[r2SCAN] TiAl [P4/mmm], free-standing 1.28 nm diameter [100] nanowire, indices of the four-atom cell, 32 atoms per repeat, as Al16Ti16 (remark: magnetic here, unlike the bulk, perhaps spuriously): Fermi-level DOS per atom = 0.515 states/(eV atom)
[PBEsol + non-self-consistent spin-orbit coupling on rescaled r2SCAN geometries] Pt2Al3 [P-3m1], isolated 1.9 nm thick (10-10) slab, 16 atomic layers, both faces Al-terminated: Fermi-level DOS per atom = 0.151 states/(eV atom)
[RPBE on rescaled r2SCAN geometries] Al3Hf [I4/mmm], unsupported nanowire of diameter 0.77 nm with its axis along [001], made, D022 structure, 24 atoms per repeat, as Al18Hf6 (remark: partly reconstructed from the ideal cut; functionals differ widely on its moments; its moments gain little, and may vanish with more k-points): Fermi-level DOS per atom = 0.815 states/(eV atom)
[LDA on PBEsol geometries] Mo [Im-3m], randomly distributed substitutional S on Mo sites, 12.0 per 100 lattice sites: Fermi-level DOS per atom = 0.67 states/(eV atom)
[PBEsol on rescaled r2SCAN geometries] TaP [I41md], isolated 1.14 nm thick (001) slab, 8 atomic layers, unlike faces with the top one Ta-terminated, with 9 N atoms/nm² adsorbed in an ordered layer on the top face: DOS(E_F) normalised by the number of atoms in the conductor = 0.380 states/(eV atom)
[LDA on PBEsol geometries] Ru2Al3 [I4/mmm], chemical (antisite) disorder, long-range order parameter 0.90, where 1 is ordered and 0 random, begun with parallel moments (remark: relaxed without spin): Fermi-level DOS per atom = 0.35 states/(eV atom), energy per atom relative to the perfect crystal = 0.085 eV/atom
[r2SCAN on PBEsol geometries] VSi2 [P6222], randomly distributed Si vacancies, 5.8 per 100 lattice sites, or 9% of the Si sites, begun with parallel moments (remark: this functional tends to overestimate metals' moments): Fermi-level DOS per atom = 0.47 states/(eV atom)
[PBEsol] Mo3Si [Pm-3n], randomly distributed substitutional C on Mo sites, 6.2 per 100 lattice sites, or 8% of the Mo sites (remark: many defects may have changed form on relaxing): Fermi-level DOS per atom = 0.52 states/(eV atom)